Computed values

## spinel nickel cobalt sulfide, relaxed using the r2SCAN functional
DFT (r2SCAN) results
product ρλ of resistivity and mean free path (constant mean free path): 22.2 ×10⁻¹⁶ Ω m²

## Cu(100) with one top-layer Cu atom replaced by Ni
RPBE on rescaled rev-vdW-DF2 geometries results
remark: the same calculation in rev-vdW-DF2 missed its lab check on pure metals; run without spin, though it may be magnetic
substitution energy (Ni taken from ferromagnetic solid Ni, Cu returned to solid Cu): 0.35 eV
segregation energy (from the like site 5.4 Å deep, negative if this site is favored): 0.36 eV

## monoclinic (P21/c) HfO2 with Sr on 6.25% of the cation sites and compensating vacancies on 3.12% of the O sites, clamped to the polar phase's (001) plane at -2% biaxial strain, in its own lowest orientation, one quasi-random Hf30Sr2O62 cell
DFT (LDA) results
remark: not checked against measurements
mean static permittivity (at fixed strain): 17.6
static permittivity normal to the film (at fixed strain, with its long axis along the film's normal and its twofold axis in the film's plane): 15.1
mean optical permittivity: 4.92
lowest principal static permittivity (at fixed strain): 14.7
middle principal static permittivity (at fixed strain): 17.6
highest principal static permittivity (at fixed strain): 20.5

## (CH₃)₃CN adsorbed on Mo(110), surface cell area 1.12 nm²
RPBE//rev-vdW-DF2 results
remark: not checked against measurements; a forced packing, past saturation
mean formation energy per adsorbate (4.5 per nm², against CH4(g), NH3(g) and H2(g)): 4.20 eV

## zinc-blende Ge₀.₅Si₀.₅ [No. 216], Ir on the Ge site (Ir_Ge)
hybrid DFT (HSE06) results
remark: not converged with the cell's size; unreliable, as a larger cell changes the relaxation energy greatly
mean phonon energy (hole capture at charge -1): 30 meV

## amorphous multicomponent oxide with In, Ga and Zn cations in a mole ratio of 4:1:1, Ga atom (bonded to 5 O; 3.94 Å from the defect) at an O vacancy holding one H (charge +1; as H on metal; the missing O was bonded to 2 In and 2 Ga; nearest metals Ga at 1.8 Å, Ga at 2.0 Å, In at 2.3 Å, In at 2.4 Å and Ga at 3.4 Å)
DFT (r2SCAN) results
remark: not checked against measurements; a learned potential made the glass; without the cell's charged background, about 0.2 eV higher per unit of positive charge; with the core hole its sign may differ
initial-state Ga 1s binding-energy shift (relative to its element's mean in the defect-free film): -0.10 eV
initial-state Ga 1s binding-energy shift (relative to the same atom without the defect): 0.09 eV

## Sb monomer on bare TiN(100), before reaction with the surface
RPBE results
remark: the same calculation in r2SCAN+rVV10 missed its lab check
binding energy against the free atom (positive if bound): 1.85 eV

## gaseous CoH(chd), name: (1,3-cyclohexadiene)hydridocobalt
binary-encounter-Bethe (BEB) theory on Hartree-Fock orbitals with an ωB97M-V threshold results
remark: not checked against measurements; Hartree-Fock's electronic state may differ from DFT's
peak total electron-impact ionization cross section: 16.5 Å²
electron energy at the peak of the ionization cross section: 80 eV

## silicon-I, pair made of Sb at a substitutional site and In at a substitutional site (Sb_Si–In_Si), charge 0, atom: Sb with 3 Si at 2.53 Å and 1 In at 2.74 Å, part of the defect
HSE06 ΔSCF on r2SCAN geometries results
remark: such values missed their lab check, which had only other elements; one k-point can split like atoms by about 0.3 eV
core-level Sb 3d binding-energy shift (relative to Sb on Si's site at charge +1): -0.74 eV

## interstitial Cl in amorphous In-Ga oxide (In:Ga = 3:1), at a site where it rests at charge -1 as a chloride ion, with Cl bonded to In at 2.59 Å, In at 2.61 Å, In at 2.69 Å, In at 2.95 Å, Fermi level at the conduction band minimum, against ½Cl2
DFT (r2SCAN) results
remark: a learned potential made the glass; not checked against measurements; one site in one model; includes a lasting rearrangement of the glass
formation energy (charge -1): -0.22 eV

## CH₂CH(O)CHC_ads on iridium (111)
optB88-vdW//rev-vdW-DF2 results
remark: the same calculation in rev-vdW-DF2 missed its lab check
formation energy (against CH4(g), H2O(g) and H2(g)): 3.95 eV

## MoClBr₂⁻ formation by electron attachment to gas-phase MoCl₂Br₂ with loss of a neutral chlorine atom
CCSD(T)//ωB97X-D3(BJ) results
remark: not checked against measurements; a large triples correction
thermochemical threshold energy at 0 K: 0.73 eV

## RuAl [Pm-3m], W on Ru's site
RPBE + defect scattering theory results
remark: not checked against measurements
residual resistivity in the dilute limit: 6.68 μΩ cm per at.%

## the reaction MoO2N* → MoON* + O* on Mo/N-terminated β-Mo2N(001)
r2SCAN+rVV10//rev-vdW-DF2 results
remark: the same calculation in rev-vdW-DF2 missed its lab check
activation barrier from the adsorbed reactant: 1.19 eV

## exchange reaction AlF₃(g) + SiH₂I₂(g) → AlF₂I(g) + SiH₂FI(g)
ωB97X-D3(BJ) results
Al-F distance (reacting bond in the first reactant): 1.64 Å
Al-F Mayer bond order (reacting bond in the first reactant): 1.15
Hirshfeld charge on the Al in the first reactant: 0.86 e
Si-I distance (reacting bond in the second reactant): 2.41 Å
Si-I Mayer bond order (reacting bond in the second reactant): 1.18
Hirshfeld charge on the Si in the second reactant: 0.24 e

## hexagonal gallium nitride, pair made of F at an interstitial site and Sn on the Ga site (Fᵢ–Sn_Ga), charge 0, atom: N with 3 Ga at 1.96 to 1.97 Å and 1 Sn at 2.06 Å, 2.1 Å from the defect
HSE06 ΔSCF on r2SCAN geometries results
remark: such values missed their lab check
core-level N 1s binding-energy shift (relative to the perfect crystal): 0.33 eV

## interstitial H in a non-crystalline In-Ga-Zn mixed oxide (In:Ga:Zn = 3:1:1 by moles of metal), OH species in charge state +1, O–Ga bond length 2.15 Å, O–In bond length 2.16 Å, nonbonded H···O 2.45 Å to the next O
DFT (r2SCAN) results
remark: a learned potential made the glass; this method's wavenumbers just missed their lab check
harmonic O-H stretch wavenumber: 3714 cm-1
O-H bond length: 0.967 Å
Bader charge of H: 0.56 e

## the gas-phase dissociative ionization e⁻ + HfCl(NH2)3 → HfCl(NH2)2 + NH2⁺ + 2 e⁻
PBE0-D3(BJ)//ωB97X-D3(BJ) results
remark: not checked against measurements
thermochemical threshold energy at 0 K: 15.58 eV

## the reaction ZnF* → Zn* + F* on Rh(111)
r2SCAN+rVV10//rev-vdW-DF2 results
remark: this method puts whole depositions too far uphill; the slab's lower magnetic state isn't used
reaction energy (each species adsorbed separately): 0.55 eV

## aqueous-phase peracetic acid oxidation of the Si-Sn bond in a SiH₂(OH)-SnH₃ cluster representing SiGeSn, 3 extra explicit H2O, [etchant] = 1 M, multistep oxidation pathway
LC-ωPBE-D3(BJ)/SMD//B3LYP-D4 results
remark: this method missed its lab check; the change with temperature is unreliable
log10 of the Eyring rate per bond in s⁻¹ (80 °C, 1 mol/L of etchant): -0.3

## H loss from HCN* to give CN* and H* on Si-terminated C49-TiSi₂(021) (a axis shortest, b axis longest)
rev-vdW-DF2 results
remark: not checked against measurements
reaction energy (each species adsorbed separately): 0.36 eV

## exchange reaction WOCl₄(g) + SiH₂Cl₂(g) → WH(O)Cl₃(g) + SiHCl₃(g)
ωB97X-D3(BJ) results
activation entropy at 298 K and 1 bar (from separated reactants, singlet path): -177.4 J/(mol K)
zero-point contribution to the activation enthalpy (from separated reactants, singlet path): 4.3 kJ/mol

## pristine MgO (100) facet, surface Mg atom (bonded to 5 O, and to Cl of the adsorbate; 0.1 Å above the adsorbate-free surface's top heavy atom; one of 4 alike) beside intact adsorbed SiCl4, adsorbate coverage of 0.71 per nm²
r2SCAN ΔSCF on r2SCAN+rVV10 geometries results
remark: its lab check passed, but had no case like this; its calibration, in a metal, may not carry over; a bond of the surface opens
core-level Mg 2p3/2 binding energy (from the vacuum level of the adsorbate-free surface, calibrated to one measured line): 54.02 eV

## InMe3 adsorbed on hydroxylated monoclinic ZrO2(-111), with 4.5 bridging OH per nm², coverage 0.75 per nm², intact
r2SCAN+rVV10 results
remark: a bond of the surface opens
shortest bond from adsorbate C to surface Zr: 2.79 Å
shortest bond from adsorbate H to surface Zr: 2.35 Å
shortest bond from adsorbate In to surface O: 2.23 Å
largest change in In-C bond length on adsorption: 0.091 Å